Computed values

Mo(110)-(2×1)-O (0.5 ML, threefold hollow sites), bis(ethylcyclopentadienyl)ruthenium adsorbed, supercell area of 1.12 nm²
functional: r2SCAN+rVV10
closest approach of the molecule's H to any surface Mo atom: 2.68 angstrom
Bader net charge of the adsorbate: 0.08 e